DFT results

transition-state theory on rev-vdW-DF2//r2SCAN+rVV10 predicts that the reaction [S]* + Hf(MeCp)2Me(OMe) → Me* + [S]Hf(MeCp)2(OMe)* (Hf(MeCp)2Me(OMe) = methoxo(methyl)bis(methylcyclopentadienyl)hafnium) at a full inhibitor layer of butanethiol (bound by BuSH → C4H9* + S* + ½ H2; 2.7 per nm²) on bare W(110) (1.48 nm² cell, gas at 10 Pa) (remark: not checked against measurements; from a constrained structure, not a true saddle; the product can fall back, so it assumes a further step that takes 1 s; with estimated vibrations) has a log10 of the net rate per site in s⁻¹ at 150 °C, ignoring competing reactions of -22.5, a log10 of the net rate per site in s⁻¹ at 250 °C, ignoring competing reactions of -21.5 and a log10 of the net rate per site in s⁻¹ at 350 °C, ignoring competing reactions of -20.8.